DFT results

HCOOH on the (0001) face of ruthenium precovered by N,N′-dimethylacetamidinate at 3.1 per nm², 1.59 nm² cell, Me-amd: N,N'-dimethylacetamidinate by r2SCAN+rVV10//rev-vdW-DF2 (remark: the same calculation in rev-vdW-DF2 missed its lab check on clean surfaces; the clean surface's cell may differ in width; it binds differently on the clean surface) => change in adsorption energy relative to the clean surface (positive = weaker binding) 0.44 eV
further O atom added to Mo(321) with an existing O coverage of 13.2 atoms nm⁻², 1.67 nm² cell by r2SCAN+rVV10//rev-vdW-DF2 (remark: the same calculation in rev-vdW-DF2 missed its lab check on clean surfaces; the layer rearranges into a lower form than its reference; the clean surface's cell may differ in width) => change in adsorption energy relative to the clean surface (positive = weaker binding) -0.02 eV
IrCl3 adsorbed on CO-precovered Ir(111) with 7.8 CO per nm², in-plane cell area 1.03 nm² by optB88-vdW//rev-vdW-DF2 (remark: the same calculation in rev-vdW-DF2 missed its lab check on clean surfaces; the layer rearranges into a higher form than its reference, and a lower one may exist; it may split as it lands) => change in adsorption energy relative to the clean surface (positive = weaker binding) 1.28 eV
RhH(CO)4 adsorbed on Rh(111) precovered with 7.9 O per nm², 1.01 nm² cell by rev-vdW-DF2 (remark: this method missed its lab check on clean surfaces; a ligand is bound by another atom than usual; the layer rearranges into a higher form than its reference, and a lower one may exist; an adsorbed state may be short-lived; it may split as it lands; a bond is so stretched that an adsorbate may be little more than its pieces; the search may have missed a lower arrangement of the layer; it binds differently on the clean surface) => change in adsorption energy relative to the clean surface (positive = weaker binding) 2.03 eV